Computed values

Compound & Method & Remark & Result \\
\hline
loss of one H atom from adsorbed CH2CH to the Mo(110) surface, leaving C2H2* and H* & harmonic transition-state theory on optB88-vdW//rev-vdW-DF2 & the same calculation in rev-vdW-DF2 missed its lab check on barriers; the saddle is mainly another motion than the bond's breaking & 200 °C forward rate constant, log10(k/s⁻¹) 12.1; 300 °C forward rate constant, log10(k/s⁻¹) 12.2; 400 °C forward rate constant, log10(k/s⁻¹) 12.3; lg(k_rev/s⁻¹) at 300 °C, site-normalised, unit coverages 2.2 \\
breakdown of Ru(CO)4 already adsorbed on ruthenium (0001) into Ru(CO)3* and CO* & harmonic transition-state theory on optB88-vdW//rev-vdW-DF2 & the same calculation in rev-vdW-DF2 missed its lab check on barriers; it probably has a faster way to split; an earlier saddle may be higher & 200 °C forward rate constant, log10(k/s⁻¹) 12.5; 300 °C forward rate constant, log10(k/s⁻¹) 12.8; 400 °C forward rate constant, log10(k/s⁻¹) 12.9; lg(k_rev/s⁻¹) at 300 °C, site-normalised, unit coverages 6.9; log10 of the reactive sticking coefficient at 300 °C 0.0 \\